anatase TiO2 (space group I41/amd), Cu on Ti's site, charge 0, spin 3/2, about C2v symmetry, nucleus: Ti with 6 O at 1.81 to 2.10 Å, 3.15 Å from the atom with the most spin, mean of 2 alike
functional: DD-PBE0 on HSE06 geometries
remark: hardly checked against measurements for such a metal; a lower, rearranged state exists
⁴⁷Ti isotropic hyperfine coupling constant: 1.40 MHz
titanium-47 axial hyperfine parameter b, defined by A∥ = a + 2b: -0.14 MHz

quartz (silica) (space group P3₂21), N–C complex (N_O–C_Si), charge 0, spin 1/2, about C1 symmetry, nucleus: O with 1 C at 1.39 Å and 1 Si at 1.64 Å, 2.26 Å from the atom with the most spin
functional: HSE
¹⁷O principal hyperfine coupling constant (smallest in magnitude): -21.1 MHz
oxygen-17 hyperfine interaction tensor eigenvalue with the middle absolute value: -21.3 MHz
¹⁷O HFC principal value Aii (greatest in magnitude): -50.7 MHz
core-polarisation term of the isotropic ¹⁷O HFCC: 7.22 MHz

Ru(0001) (clean surface), H2O adsorbed on a full inhibitor layer of benzaldehyde (bound by benzaldehyde → C7H5O* + ½ H2; 2.5 per nm²), cell footprint 1.57 nm², gas pressure set to 10 Pa
functional: transition-state theory on optB88-vdW//r2SCAN+rVV10
remark: r2SCAN+rVV10 missed its lab check on layers' densities and losses; includes a rearrangement of the surface
log10 of the equilibrium fractional coverage by the intact molecule at 250 °C, ignoring reactions: -7.7

the gas-phase oxidative addition Rh(C2H4)(acac) + H2O → RhH(C2H4)(acac)(OH), acac: acetylacetonate
functional: ωB97X-D3(BJ)
remark: a species has a lower, rearranged form
molar reaction entropy ΔrS at T = 298 K and p = 1 bar: -151.5 J/(mol K)
zero-point energy correction to the reaction enthalpy: 6.2 kJ mol⁻¹

InGaZnO₄ (amorphous, quench rate = 270 K/ps), O atom (bonded to 1 In, 1 Ga and 1 Zn; 3.70 Å from the defect) at an O vacancy holding two H (charge +2; as one H on metal and a hydroxyl; the missing O was bonded to 3 Zn; nearest metals Zn at 1.8 Å, Zn at 2.2 Å, Zn at 2.5 Å, Zn at 3.2 Å and In at 3.7 Å)
functional: LAK on r2SCAN geometries
remark: such values missed their lab check; a learned potential made the glass
NQCC C_Q for ¹⁷O: 4.48 MHz

CN on W(110), slab cell with a surface area of 1.14 nm²
functional: RPBE//rev-vdW-DF2
mean formation energy per adsorbate at 0.9 per nm², referenced to CH₄(g), NH₃(g) and H₂(g): 0.93 eV
mean formation energy per adsorbate at 1.8 per nm², referenced to CH₄(g), NH₃(g) and H₂(g): 0.88 eV
mean formation energy per adsorbate at 2.6 per nm², referenced to CH₄(g), NH₃(g) and H₂(g): 0.93 eV
mean formation energy per adsorbate at 3.5 per nm², referenced to CH₄(g), NH₃(g) and H₂(g): 0.96 eV
mean formation energy per adsorbate at 4.4 per nm², referenced to CH₄(g), NH₃(g) and H₂(g): 1.10 eV
mean formation energy per adsorbate at 5.3 per nm², referenced to CH₄(g), NH₃(g) and H₂(g): 1.21 eV

Se–Ru pair (neutral atoms, isolated), lowest electronic state found, classical scattering, repulsive part of the potential, vs. center-of-mass energy
functional: scalar-relativistic r2SCAN
remark: not checked against measurements
momentum-transfer cross section at 100 eV: 4.44 Å²
momentum-transfer cross section at 300 eV: 2.89 Å²
momentum-transfer cross section at 1000 eV: 1.56 Å²
momentum-transfer cross section at 3000 eV: 0.829 Å²

β-Si3N4(0001) with 6.0 Cl and 6.0 NH per nm², etch step (*N)2(*NH)SiCl + H2O(g) → (*N)2(*NH)Si(OH) + HCl(g) (H2O replacing Cl), 1.50 nm² cell
functional: transition-state theory on RPBE//r2SCAN+rVV10
remark: r2SCAN+rVV10 missed its lab check on barriers
log10(r/s⁻¹) for barrier crossing per vacant site from the gas at 1 Torr and 25 °C: -30.4
log10(r/s⁻¹) for barrier crossing per vacant site from the gas at 1 Torr and 250 °C: -16.7
log10(r/s⁻¹) for barrier crossing per vacant site from the gas at 1 Torr and 600 °C: -9.2

gas-phase dissociative electron attachment e⁻ + Zr(MeCp)(OMe) → Zr(OMe)⁻ + MeCp
functional: ωB97M-V//ωB97X-D3(BJ)
remark: not checked against measurements
thermochemical threshold at 0 K: 4.00 eV

polar Pca2₁ Hf₀.₅Zr₀.₅O₂ containing Ba on 3.12% of cation sites together with compensating O-site vacancies on 1.56% of O sites, (111) layer biaxially strained by +2%, one Zr₁₆Hf₁₅BaO₆₃ quasirandom cell, no configurational averaging
functional: r2SCAN+rVV10
remark: not checked against measurements
mean static dielectric constant at fixed strain: 25.7
static dielectric constant normal to the film at fixed strain: 23.9
orientationally averaged ε∞: 4.86
long-axis (a) static dielectric constant, strain-clamped: 21.8
static relative permittivity εr along the b axis at constant strain: 27.1
static dielectric constant parallel to the polarization axis c at constant strain: 28.0

diamond-cubic germanium (space group Fd3̄m), O in an interstitial position (Oᵢ), at the measured lattice, charge 0, atom: Ge with 1 O at 1.79 Å and 3 Ge at 2.42 to 2.43 Å, 1.8 Å from the defect
functional: PBEsol ΔSCF on r2SCAN geometries
remark: such values missed their lab check; one k-point can split like atoms by about 0.3 eV; it made Ge-O's shifts about four times too small; r2SCAN's shift here is over 25% off that measured for like bonds
Ge 2p binding energy shift with respect to the pristine bulk: 0.17 eV

Ru at the coincidence interface of Cu(111) with two sheets of graphene, 1 solute atom/0.66 nm², supercell matching 12:13 surface cells, rotation θ = 16.1°, ε(graphene) = -1.5%, -1.5%
functional: RPBE+D4
remark: the same calculation in r2SCAN missed its lab check; an idealized interface, with no sites tried inside the graphene
Rice-Wang work-of-separation change ΔW_sep per segregated atom ending up on the exposed graphene (positive if strengthening): 4.36 eV

a shorted capacitor of polar (Pca21) Hf0.5Zr0.5O2 (001) between W(110) electrodes, 8 cation planes thick, ordered alloy, bcc W strained to fit the film, abrupt single-domain model, polarization counted from cubic fluorite, with Ta in place of all the outermost cations and 1/2 O added for each outermost cation at its top interface, at the top electrode
functional: r2SCAN+rVV10
remark: this method missed its lab check; includes any change in the interface's bonding
change in the interfacial barrier EC − EF on ferroelectric switching (P away from minus toward the electrode): 0.76 eV
Φn(P away from electrode) − Φn(P toward electrode), scaled to a thick film: 0.78 eV
λ_eff: 0.063 angstrom

Pbcn-phase HfO₂ with Lu and Ta substituting 12.5% and 12.5% of the cations, respectively, fully relaxed Hf₂₄Lu₄Ta₄O₆₄ supercell, one special quasi-random structure
functional: HSE06 on r2SCAN+rVV10 geometries
remark: not checked against measurements
energy of the highest filled state with respect to the polar Pca2_1 phase's, with the anions as the alignment reference: -0.34 eV
conduction-band offset relative to the polar Pca21 phase (anion-aligned): 0.25 eV

gas-phase reaction AuMe3(NCMe) → AuMe3 + MeCN, NCMe: acetonitrile
functional: r2SCAN-D4//PBE0-D3(BJ)
remark: this method missed its lab check
bond dissociation enthalpy (BDE) at 298 K: 86.5 kJ mol⁻¹

conversion of singlet octahedral [GeF₄(OH)(H₂O)]⁻ to singlet trigonal bipyramidal [GeF₄(OH)]⁻ in aqueous solution, equation balanced using liquid H2O
functional: LC-ωPBE-D3(BJ)/SMD//B3LYP-D4 with no outer waters
remark: not checked against measurements
change in standard Gibbs free energy at 25 °C: -9.4 kJ mol⁻¹